DFT results

According to r2SCAN+rVV10, a C atom (bonded to H and 2 C; C-C 1.39 to 1.41 Å; one of 2 alike) of adsorbed HfCp(NMe2)3 (with a ligand detached from its metal) on pristine AlN(10-10) (at a coverage of 0.59/nm²) (remark: partly dissociated, with a bond stretched by over 18%; at best metastable, as a reacted form is lower) has a C-H bond distance of 1.08 Å and a height z (z = 0 at the top heavy atom of the adsorbate-free surface) of 2.9 Å. According to r2SCAN+rVV10, a C atom (in C5H16NSi, which has no bond to the surface; bonded to 3 H and Si; C-Si 1.86 Å) of reacted SiMe3(NMe2) (turned into C5H16NSi (with H from the slab, with no bond to the surface)) on α-quartz SiO2(10-10) with 7.6 vicinal OH/nm² (at a coverage of 0.76/nm²) (remark: other products may be lower) has a C-H bond distance of 1.09 Å and a height z (z = 0 at the top heavy atom of the adsorbate-free surface) of 4.7 Å. At the r2SCAN+rVV10 level, a C atom (bonded to 3 H and C; one of 6 alike) of intact adsorbed Mo(NtBu)2(NMe2)2 on monoclinic HfO2(-111) hydroxylated to 2.3 bridged and 2.3 terminal OH groups/nm² (at a coverage of 0.57/nm²) shows a C-H bond distance of 1.09 Å, a bonded C–C distance of 1.53 Å and a height z (z = 0 at the top heavy atom of the adsorbate-free surface) of 3.9 Å. According to r2SCAN+rVV10, a C atom (bonded to 3 H and C) of intact adsorbed acetic acid on In2O3(111) (bixbyite, clean surface) (at a coverage of 0.56/nm²) (remark: at best metastable, as a reacted form is lower) has a C-H bond distance of 1.09 Å, a bonded C–C distance of 1.51 Å and a height z (z = 0 at the top heavy atom of the adsorbate-free surface) of 2.3 Å. According to r2SCAN+rVV10, a C atom (in C8H21N2Si; bonded to H, N and C, and to 2 W of the surface) of reacted SiH2(NEt2)2 (split into C8H21N2Si (on W) and H (on W)) on clean W(110) (at a coverage of 0.67/nm²) (remark: other products may be lower) has a C-H bond distance of 1.10 Å, a C-N bond distance of 1.45 Å, a bonded C–C distance of 1.53 Å, a shortest C–W bond length to the surface of 2.35 Å, a d_max(C–W_surf) of 2.48 Å and a height z (z = 0 at the top heavy atom of the adsorbate-free surface) of 2.0 Å. According to r2SCAN+rVV10, a C atom (bonded to H, 2 C and Co, and to Ru of the surface; one of 4 alike) of intact adsorbed CoCp2 on bare Ru(0001) (coverage 0.99 per nm²) (remark: may be in another magnetic state) has a C-H bond distance of 1.08 Å, a d_min(C–C) of 1.46 Å, a maximum C–C bond length of 1.47 Å, a C-Co bond distance of 2.14 Å, a length of the C-Ru bond to the substrate of 2.27 Å and a height z (z = 0 at the top heavy atom of the adsorbate-free surface) of 2.2 Å. At the r2SCAN+rVV10 level, a C atom (bonded to H and 2 C, and to Mo of the surface) of intact adsorbed RuCp2 on clean Mo(110) (at a coverage of 0.89/nm²) (remark: partly dissociated, with a bond stretched by over 18%) shows a C-H bond distance of 1.08 Å, a d_min(C–C) of 1.46 Å, a maximum C–C bond length of 1.47 Å, a length of the C-Mo bond to the substrate of 2.14 Å and a height z (z = 0 at the top heavy atom of the adsorbate-free surface) of 2.2 Å. At the r2SCAN+rVV10 level, a C atom (in C12H10Co2O6; bonded to 3 H and C; one of 3 alike) of reacted dicobalt hexacarbonyl tert-butylacetylene (rearranged) on clean Al(111) (at a coverage of 0.91/nm²) (remark: other products may be lower) shows a C-H bond distance of 1.09 Å, a bonded C–C distance of 1.54 Å and a height z (z = 0 at the top heavy atom of the adsorbate-free surface) of 6.1 Å. At the r2SCAN+rVV10 level, a C atom (bonded to H and 2 C) of intact adsorbed hexafluoroacetylacetone (enol) on hydroxyl-terminated wurtzite ZnO(0001) with bridging OH at a surface density of 5.6 nm⁻² (at a coverage of 0.92/nm²) (remark: the slab has an unscreened polarization field; a bond of the surface opens) shows a C-H bond distance of 1.08 Å, a d_min(C–C) of 1.35 Å, a maximum C–C bond length of 1.51 Å and a height z (z = 0 at the top heavy atom of the adsorbate-free surface) of 2.0 Å. According to r2SCAN+rVV10, a C atom (bonded to 3 H and C; C-C 1.52 Å; one of 8 alike) of intact adsorbed Ta(NtBu)(NEt2)3 on bare α-Al2O3(0001) (coverage 0.73 per nm²) (remark: partly dissociated, with a bond stretched by over 18%) has a C-H bond distance of 1.09 Å and a height z (z = 0 at the top heavy atom of the adsorbate-free surface) of 4.3 Å. At the r2SCAN+rVV10 level, a C atom (bonded to H and 2 C; C-C 1.38 to 1.43 Å) of intact adsorbed Pt(MeCp)Me3 on pristine GaAs(110) (at a coverage of 0.74/nm²) (remark: partly dissociated, with a bond stretched by over 18%) shows a C-H bond distance of 1.08 Å and a height z (z = 0 at the top heavy atom of the adsorbate-free surface) of 2.5 Å. At the r2SCAN+rVV10 level, a C atom (in C3H7O; bonded to H, O and 2 C) of reacted iPrOH (split into C3H7O (on Ta) and H (on Ta)) on bare θ-TaN(0001), ending in Ta (at a coverage of 1.12/nm²) (remark: the surface is metastable, as it has a lower form; other products may be lower) shows a C-H bond distance of 1.09 Å, a C-O bond distance of 1.50 Å, a bonded C–C distance of 1.51 Å and a height z (z = 0 at the top heavy atom of the adsorbate-free surface) of 2.8 Å. At the r2SCAN+rVV10 level, a surface C atom (bonded to H and 3 C; 0.1 Å above the adsorbate-free surface's top heavy atom) beside reacted H2O (split into OH (on C) and H (on C)) on clean diamond C(100)(2×1), symmetric-dimer reconstruction (at a coverage of 0.99/nm²) (remark: other products may be lower) shows a C-H bond distance of 1.09 Å, a d_min(C–C) of 1.53 Å and a maximum C–C bond length of 1.61 Å. At the r2SCAN+rVV10 level, a C atom (bonded to 3 H and C) of intact adsorbed EtSH on pristine GaN(10-10) (at a coverage of 1.01/nm²) (remark: at best metastable, as a reacted form is lower) shows a C-H bond distance of 1.09 Å, a bonded C–C distance of 1.52 Å and a height z (z = 0 at the top heavy atom of the adsorbate-free surface) of 3.4 Å. According to r2SCAN+rVV10, a C atom (in C2H3O2; bonded to 3 H and C) of reacted acetic acid (split into C2H3O2 (on Ti) and H (on O)) on bare rutile TiO2(110) (coverage 0.87 per nm²) (remark: other products may be lower) has a C-H bond distance of 1.09 Å, a bonded C–C distance of 1.49 Å and a height z (z = 0 at the top heavy atom of the adsorbate-free surface) of 2.8 Å. According to r2SCAN+rVV10, a C atom (bonded to H, 2 C and Pt, and to Al of the surface) of intact adsorbed Pt(MeCp)Me3 on pristine RuAl(110) (at a coverage of 1.00/nm²) (remark: partly dissociated, with a bond stretched by over 18%; at best metastable, as a reacted form is lower) has a C-H bond distance of 1.11 Å, a d_min(C–C) of 1.52 Å, a maximum C–C bond length of 1.54 Å, a C-Pt bond distance of 2.28 Å, a length of the C-Al bond to the substrate of 2.30 Å and a height z (z = 0 at the top heavy atom of the adsorbate-free surface) of 2.4 Å.